Compound  Space group  Case  Method  Remark  Result
clean monoclinic HfO₂(001) slab  -  Cl atom (bonded to Ta, and to Hf of the surface; Cl-Ta 2.40 Å, Cl-surface Hf 2.85 Å) of intact adsorbed TaCl5, coverage 0.95 per nm²  r2SCAN on r2SCAN+rVV10 geometries  the surface is metastable, as it has a lower form; at best metastable, as a reacted form is lower  Cl Bader charge (ground state) -0.58 e; Cl Bader charge (core-hole state, incl. hole charge) 0.04 e; increase in the adsorbate's Bader electron population with the core hole (an overestimate of the charge transfer) 0.19
bare hexagonal La2O3(0001)  -  Cl atom (bonded to 2 La of the surface) of reacted SiH2Cl2 (split into ClH2Si (on La and O) and Cl (on La)), coverage 0.83 per nm²  r2SCAN on r2SCAN+rVV10 geometries  other products may be lower  Cl Bader charge (ground state) -0.78 e
(111) surface of iridium with 25% of its fcc hollows occupied by oxygen in a 2×2 superstructure  -  Cl atom (bonded to Sn, and to Ir of the surface; one of 2 alike) of intact adsorbed SnCl4, coverage 0.98 per nm²  r2SCAN on r2SCAN+rVV10 geometries  at best metastable, as a reacted form is lower  Cl Bader charge (ground state) -0.45 e; Cl Bader charge (core-hole state, incl. hole charge) 0.03 e; increase in the adsorbate's Bader electron population with the core hole (an overestimate of the charge transfer) 0.65
adsorbate-free Nb(110)  -  Cl atom (bonded to 3 Nb of the surface) of the adsorbed product of the step MoCl5 → MoCl4* + Cl*, coverage 0.81 per nm²  r2SCAN on r2SCAN+rVV10 geometries  the product may have lower forms  Cl Bader charge (ground state) -0.74 e; Cl Bader charge (core-hole state, incl. hole charge) -0.16 e; increase in the adsorbate's Bader electron population with the core hole (an overestimate of the charge transfer) 0.48
tantalum boride TaB₂  P6/mmm  V_Ta–Cl complex, Cl next to 10 B and 2 Ta  r²SCAN  the real crystal is probably full of vacancies, unlike this ideal one  Cl Bader charge -0.57 e; volume of the Cl atom's Bader basin 13.2 Å^3
bare β-Si3N4(0001)  -  Cl atom (bonded to Ta; Cl-Ta 2.30 Å) of intact adsorbed TaCl5, coverage 0.67 per nm²  r2SCAN on r2SCAN+rVV10 geometries  the surface is metastable, as it has a lower form; partly dissociated, with a bond stretched by over 18%  Cl Bader charge (ground state) -0.51 e
bare Rh(111)  -  Cl atom (bonded to 3 Rh of the surface) of the adsorbed product of the step SiCl4 → SiCl3* + Cl*, coverage 1.01 per nm²  r2SCAN on r2SCAN+rVV10 geometries  the product may have lower forms  Cl Bader charge (ground state) -0.40 e; Cl Bader charge (core-hole state, incl. hole charge) -0.01 e; increase in the adsorbate's Bader electron population with the core hole (an overestimate of the charge transfer) 0.65
a-Si₂N₂O terminated by NH₂ (1.7 nm⁻²), OH (3.4 nm⁻²) and NH (3.4 nm⁻²)  -  Cl atom (bonded to B; one of 3 alike) of intact adsorbed BCl3, coverage 0.85 per nm²  r2SCAN on r2SCAN+rVV10 geometries  one small patch, and a learned potential made the glass; the surface is metastable, as it has a lower form; a bond of the surface opens  Cl Bader charge (ground state) -0.73 e; Cl Bader charge (core-hole state, incl. hole charge) 0.02 e; increase in the adsorbate's Bader electron population with the core hole (an overestimate of the charge transfer) 0.12; range (max − min) of Cl 2p3/2 shifts over like atoms in the initial-state approximation 0.25 eV
Ge(100)-(2×1), with one OH and one H on each dimer, and every OH on the same side of the row  -  Cl atom (in AlCl2; bonded to Al; one of 2 alike) of the adsorbed product of the step O-H* + AlCl3 → O-AlCl2* + HCl, coverage 0.78 per nm²  r2SCAN on r2SCAN+rVV10 geometries  the product may have lower forms  Cl Bader charge (ground state) -0.81 e; Cl Bader charge (core-hole state, incl. hole charge) 0.04 e; increase in the adsorbate's Bader electron population with the core hole (an overestimate of the charge transfer) 0.13; range (max − min) of Cl 2p3/2 shifts over like atoms in the initial-state approximation 0.15 eV
Ru(0001), with a full layer of H in fcc hollows  -  Cl atom (bonded to Si; one of 2 alike) of intact adsorbed SiCl2, coverage 0.99 per nm²  r2SCAN on r2SCAN+rVV10 geometries  a bond of the surface opens  Cl Bader charge (ground state) -0.73 e; Cl Bader charge (core-hole state, incl. hole charge) -0.05 e; increase in the adsorbate's Bader electron population with the core hole (an overestimate of the charge transfer) 0.66; range (max − min) of Cl 2p3/2 shifts over like atoms in the initial-state approximation 0.18 eV
bare anatase TiO2(101)  -  Cl atom (bonded to Zr, and to Ti of the surface; one of 3 alike) of intact adsorbed ZrCl4, coverage 0.86 per nm²  r2SCAN on r2SCAN+rVV10 geometries  -  Cl Bader charge (ground state) -0.61 e; Cl Bader charge (core-hole state, incl. hole charge) 0.05 e; increase in the adsorbate's Bader electron population with the core hole (an overestimate of the charge transfer) 0.26; range (max − min) of Cl 2p3/2 shifts over like atoms in the initial-state approximation 0.11 eV
bare GaN(10-10)  -  Cl atom (bonded to Cl) of intact adsorbed Cl2, coverage 1.01 per nm²  r2SCAN on r2SCAN+rVV10 geometries  at best metastable, as a reacted form is lower  Cl Bader charge (ground state) -0.24 e
bare, unpassivated (101̄0) AlN  -  Cl atom (bonded to Si, and to Al of the surface) of intact adsorbed SiHCl3, coverage 1.08 per nm²  r2SCAN on r2SCAN+rVV10 geometries  partly dissociated, with a bond stretched by over 18%; at best metastable, as a reacted form is lower  Cl Bader charge (ground state) -0.79 e; Cl Bader charge (core-hole state, incl. hole charge) -0.04 e; increase in the adsorbate's Bader electron population with the core hole (an overestimate of the charge transfer) 0.18
silylated SiO₂ (α-cristobalite, (101) face) with 2.4 –OSi(CH₃)₃ and 2.4 residual OH per nm²  -  Cl atom (bonded to Mo; one of 3 alike) of intact adsorbed MoCl5, coverage 0.61 per nm²  r2SCAN on r2SCAN+rVV10 geometries  one of several forms of this termination  Cl Bader charge (ground state) -0.41 e; range (max − min) of Cl 2p3/2 shifts over like atoms in the initial-state approximation 0.15 eV
clean Si(100)-p(2×2) with buckled dimers  -  Cl atom (in Cl2Si; bonded to Si; one of 2 alike) of the adsorbed product of the step SiCl3* → SiCl2* + Cl* (earlier: Si2Cl6 dissociates at its bond to SiCl3; SiCl3 = trichlorosilyl), coverage 0.85 per nm²  r2SCAN on r2SCAN+rVV10 geometries  the product may have lower forms  Cl Bader charge (ground state) -0.74 e; Cl Bader charge (core-hole state, incl. hole charge) -0.01 e; increase in the adsorbate's Bader electron population with the core hole (an overestimate of the charge transfer) 0.65; range (max − min) of Cl 2p3/2 shifts over like atoms in the initial-state approximation 0.17 eV
adsorbate-free Cu(100)  -  Cl atom (in Cl3Si; bonded to Si) of reacted SiCl4 (split into Cl3Si (on Cu) and Cl (on Cu)), coverage 0.99 per nm²  r2SCAN on r2SCAN+rVV10 geometries  other products may be lower  Cl Bader charge (ground state) -0.74 e; Cl Bader charge (core-hole state, incl. hole charge) -0.06 e; increase in the adsorbate's Bader electron population with the core hole (an overestimate of the charge transfer) 0.65